Relaxed structures from a DFT study of one S atom on free-standing graphene with a trivacancy

They can include metastable forms, forms that only their symmetry keeps from distorting, and reference structures, such as a clean host or a free molecule. Many lattices were held, and may come from another functional. Learned potentials proposed many of the starting structures, and made any amorphous part.

A sheet (69 C and 1 S atoms), relaxed in r2SCAN+rVV10:
70
Lattice="14.7365 0 0 -7.3683 12.7622 0 0 0 14" pbc="T T F"
C 8.634 3.675 6.647
C 4.952 4.434 6.635
C 7.406 4.413 6.63
C 9.87 4.361 6.649
C 2.458 5.828 6.637
C 4.927 5.849 6.607
C 7.378 5.845 6.607
C 9.827 5.811 6.643
C 3.682 6.541 6.619
C 6.146 6.564 6.596
C 8.589 6.567 6.621
C 3.653 7.954 6.63
C 6.109 7.992 6.601
C 8.54 8.021 6.631
C 4.872 8.68 6.628
C 7.288 8.763 6.617
C 7.374 0.14 6.733
C 9.838 0.098 6.689
C 12.411 1.315 6.667
C 0.16 1.535 6.685
C 9.877 1.508 6.676
C 7.409 1.561 6.707
C -1.123 2.113 6.694
C 11.151 2.133 6.671
C 1.31 2.299 6.741
C 6.194 2.29 6.714
C 8.647 2.253 6.673
C -1.185 3.589 6.695
C 11.109 3.595 6.668
C 1.266 3.708 6.668
C 3.733 3.734 6.666
C 6.182 3.711 6.656
C -2.42 4.326 6.681
C 0.011 4.357 6.668
C 2.487 4.42 6.652
C -2.461 5.774 6.679
C -0.018 5.788 6.666
C -3.694 6.521 6.669
C -1.249 6.501 6.684
C 1.204 6.504 6.655
C -1.272 7.93 6.71
C 1.181 7.918 6.672
C -3.729 7.964 6.695
C -0.048 8.634 6.709
C 2.402 8.622 6.659
C -4.965 8.716 6.681
C -2.501 8.661 6.737
C 2.376 10.029 6.677
C -0.056 10.058 6.734
C 4.829 10.097 6.66
C 7.203 10.25 6.679
C 3.575 10.717 6.672
C 1.168 10.758 6.708
C 5.916 10.995 6.675
C 3.676 12.111 6.68
C 1.219 12.172 6.71
C 5.005 12.597 6.661
C 4.924 0.174 6.836
C 4.966 1.592 6.787
C 3.765 2.33 6.769
C -2.513 10.086 6.804
C -4.993 10.157 6.777
C -1.271 10.783 6.785
C 8.469 10.846 6.841
C -1.232 12.204 6.783
C 2.559 1.644 6.878
C -3.734 10.819 6.872
C -3.687 12.241 6.941
C 2.529 0.274 7.061
S -6.447 12.501 7.404

A sheet (69 C and 1 S atoms, net moment 2 μB), relaxed in r2SCAN+rVV10:
70
Lattice="14.7365 0 0 -7.3683 12.7622 0 0 0 14" pbc="T T F"
C 4.905 0.112 6.036
C 7.367 0.121 6.014
C 9.828 0.111 6.036
C 4.897 1.523 6.037
C 7.367 1.545 6.017
C 9.836 1.522 6.039
C 6.133 2.253 6.025
C 8.601 2.253 6.027
C 6.139 3.68 6.041
C 8.594 3.679 6.043
C 7.367 4.407 6.044
C -2.452 8.614 6.049
C 2.449 8.614 6.047
C -2.436 10.031 6.033
C -0.002 10.034 6.029
C 2.433 10.031 6.032
C -3.633 10.74 6.042
C -1.217 10.749 6.024
C 1.213 10.749 6.024
C 3.629 10.739 6.04
C -1.228 12.168 6.019
C 1.225 12.168 6.019
C 3.638 2.169 6.086
C 11.096 2.168 6.089
C 3.669 3.622 6.089
C 11.065 3.622 6.092
C -2.459 4.347 6.11
C 2.457 4.347 6.107
C 4.905 4.376 6.062
C 9.829 4.376 6.065
C -2.468 5.778 6.086
C -0.002 5.752 6.13
C 2.465 5.779 6.084
C 4.924 5.823 6.063
C 7.367 5.85 6.056
C 9.809 5.823 6.065
C -3.695 6.519 6.069
C -1.231 6.473 6.094
C 1.228 6.473 6.092
C 3.692 6.519 6.066
C 6.153 6.582 6.06
C 8.581 6.582 6.061
C -3.701 7.95 6.059
C -1.229 7.894 6.062
C 1.226 7.894 6.061
C 3.697 7.95 6.057
C 6.167 8.052 6.064
C 8.566 8.052 6.065
C -0.002 8.607 6.05
C -4.926 8.71 6.061
C 4.923 8.71 6.059
C 7.366 8.866 6.069
C -4.91 10.142 6.062
C 4.907 10.142 6.061
C 7.366 10.476 6.082
C -5.993 11.076 6.083
C 5.989 11.078 6.083
C -3.688 12.145 6.052
C 3.685 12.145 6.052
C -4.988 12.668 6.112
C 4.985 12.666 6.112
C 2.381 1.387 6.183
C 12.353 1.385 6.186
C -1.236 3.617 6.206
C 1.233 3.618 6.204
C -0.002 4.334 6.209
C -1.228 2.198 6.367
C 1.226 2.199 6.364
C 0 1.591 6.813
S 0.002 0.413 7.987
